## SrZn$_2$P$_2$(0001) (P$\bar{3}$m1) covered by ZnSe(111)A (F$\bar{4}$3m)
r2SCAN+rVV10 with HSE06 band edges results
hole barrier from ZnSe into SrZn$_2$P$_2$: -0.672 eV
electron barrier from SrZn$_2$P$_2$ into ZnSe: 0.224 eV

## Bi$_{12}$GeO$_{20}$(110) (I23) covered by AlAs(110) (F$\bar{4}$3m)
r2SCAN+rVV10 with HSE06 band edges results
hole barrier from AlAs into Bi$_{12}$GeO$_{20}$: 1.54 eV
electron barrier from Bi$_{12}$GeO$_{20}$ into AlAs: 0.146 eV

## Ba$_2$BiSbO$_6$(11$\bar{2}$0) (R$\bar{3}$) covered by Lu$_2$O$_3$(110) (Ia$\bar{3}$)
r2SCAN+rVV10 with HSE06 band edges results
hole barrier from Lu$_2$O$_3$ into Ba$_2$BiSbO$_6$: -1.25 eV
electron barrier from Ba$_2$BiSbO$_6$ into Lu$_2$O$_3$: 1.77 eV

## Bi$_2$OS$_2$(001) (P4/nmm) covered by InGaP$_2$(100) (P$\bar{4}$m2) [zincblende (110)], fit 2
r2SCAN+rVV10 with HSE06 band edges results
hole barrier from InGaP$_2$ into Bi$_2$OS$_2$: 0.405 eV
electron barrier from Bi$_2$OS$_2$ into InGaP$_2$: 1.25 eV

## SrTiO$_3$(110) (Pm$\bar{3}$m) covered by Cu$_3$TaS$_4$(110) (P$\bar{4}$3m), fit 2
r2SCAN+rVV10 with HSE06 band edges results
hole barrier from Cu$_3$TaS$_4$ into SrTiO$_3$: 2.22 eV
electron barrier from SrTiO$_3$ into Cu$_3$TaS$_4$: 1.73 eV

## RbLaS2(10-11)/silicon(100), lattice match 3
r2SCAN+rVV10 with HSE06 band edges results
hole barrier from RbLaS$_2$ into Si: -1.74 eV
electron barrier from Si into RbLaS$_2$: 0.572 eV

## Fm-3m SrS(100) on Pm-3m BaZrO3(100)
r2SCAN+rVV10 with HSE06 band edges results
hole barrier from SrS into BaZrO$_3$: 1.85 eV
electron barrier from BaZrO$_3$ into SrS: 0.588 eV

## CaIr$_2$P$_2$(10$\bar{1}$0) (P3$_2$21) covered by Xe(100) (Fm$\bar{3}$m)
r2SCAN+rVV10 with HSE06 band edges results
hole barrier from Xe into CaIr$_2$P$_2$: -4.98 eV
electron barrier from CaIr$_2$P$_2$ into Xe: 1.32 eV